Within r2SCAN with semicore states, an O atom (bonded to 2 In and 1 Ga at 1.84 to 2.17 Å) in InGaZnO₄ (amorphous, quench rate = 270 K/ps) (melt-quench model no. 1, without defects) (remark: such values missed their lab check; a learned potential made the glass) is found to have a quadrupole coupling C_Q of ¹⁷O of 6.18 MHz.